| Formula | Space group | System | Method | Result |
|---|---|---|---|---|
| ReMoS3Se | P3m1 | - | DFT-r2SCAN | N(E) within ~0.2 eV of EF 0.371 states/eV per atom; spin polarization P close to the Fermi level 57.49 %; maximum atom-resolved spin moment 0.624 Bohr magnetons |
| ordered Sn1.5Ge0.5SiN4 | Pm | +1.5% (100) biaxial strain | DFT-r2SCAN | energy relative to the unstrained structure 5.261 meV atom⁻¹; avg. in-plane stress (+ = tension) 4.233 GPa |
| HfZrVN3 | Imm2 | +2% biaxial strain in the (001) plane, other dimensions held | SevenNet-l3i5 (machine-learned potential) | energy relative to the unstrained structure 14.99 meV atom⁻¹; avg. in-plane stress (+ = tension) 10.30 GPa |
| ordered Cd0.8Hg0.2S | P3m1 | +1.6% uniaxial deformation along [0001], cell otherwise fixed | PET-OMAD-S (machine-learned potential) | energy relative to the unstrained structure 1.895 meV atom⁻¹; uniaxial stress (tension positive) 1.498 GPa |
| ordered Al0.5Ga1.5O3 | R3 | +1.5% (0001) biaxial strain | DFT-PBE | V/N 10.0 Å3/atom |
| Ag2Nb2O3Se3 | R3 | on the lattice of Na2Nb2O3Se3 | optB86b-vdW | N(E) within ~0.2 eV of EF 0.588 states/eV per atom |
| SiGe | P-3m1 | - | DFT-PBE | harmonic mean of the directional hole effective masses 0.176 m₀ |
| NbSSe | R3m | - | PBE+D3(BJ) | crystallographic density Dx 5.720 g/cm3; mean nearest-neighbour distance 2.507 Å; unit-cell edge length a 3.362 Å; unit-cell edge length c 18.14 Å; avg. NN distance at the Nb site (6 neighbors) 2.532 Å |